Simulation summary

When Ga3TeSeS (Cm) is calculated with rVV10 (remark: without LO-TO splitting), the ω_max(Γ) is 315 cm^-1.